Computed values

Calculations on Hf3GeO8 (space group P2) with DFT-HSE06 yield a median energy of optical excitations of 11.20 eV. With DFT-r2SCAN, we obtain for ordered MgZr0.5Ti0.5O3 (space group No. 146) a median energy of optical excitations of 7.729 eV and an E_mix (ref. MgTiO3 and MgZrO3, both R3c) of 13.32 meV/atom.